{"formula": "ordered Hf0.25Zr0.75N", "sg": "Imm2", "xc": "GGA-PBEsol", "D(E) averaged from about 0.4 eV below to about 0.4 eV above E_F [states/eV per atom]": 0.258, "arithmetic mean of the Voigt and Reuss shear moduli [GPa]": 163.1, "E_Hill [GPa]": 406.8, "Hill-averaged Poisson ratio": 0.247}
{"formula": "YB4 (yttrium tetraboride)", "sg": "P4/mbm", "case": "(100) slab, 7.1 Å film", "xc": "GGA-PBE", "mean NN distance [angstrom]": 1.861, "film thickness (nucleus to nucleus) [angstrom]": 6.070, "minimum nearest-neighbour distance [angstrom]": 1.624}
{"formula": "SnIn2Ag4Sb", "sg": "Pmm2", "case": "neutral Sb-on-Sn antisite, 32-atom cell", "xc": "GGA-PBE", "mean outward NN displacement Δr around the defect [angstrom]": -0.006, "displacement d_max of the most displaced host atom [angstrom]": 0.109}
{"formula": "TiGd4O4Se4", "sg": "C2/m", "xc": "GGA-PBEsol", "remark": "doubtful", "largest single-site spin moment (m_max) [Bohr magnetons]": 6.753}
{"formula": "Ti2CN", "sg": "R-3m", "case": "substitutional W on the Ti site (next to 6 N), 6.25% W", "xc": "TPSS", "D(E) averaged from about 0.4 eV below to about 0.4 eV above E_F [states/eV per atom]": 0.333}
{"formula": "ordered Sn0.25Si0.75C", "sg": "P3m1", "case": "(11-20) slab, 6.4 Å film", "xc": "DFT-LDA", "IP [eV]": 5.37}
{"formula": "zinc-blende aluminum antimonide", "case": "(110) slab, 10.9 Å film", "xc": "r²SCAN", "surface energy γ [J/m²]": 0.66}
{"formula": "ordered Zr0.5Ti0.5Te2", "case": "substitutional Nb on the Zr site in a sheet, 16.7% Nb", "xc": "GGA-PBEsol", "separation of the outermost nuclei along the surface normal [angstrom]": 3.634, "⟨d⟩ from the doped site to its 6 NNs [angstrom]": 2.795, "relative variation of the area per atom [%]": -1.468}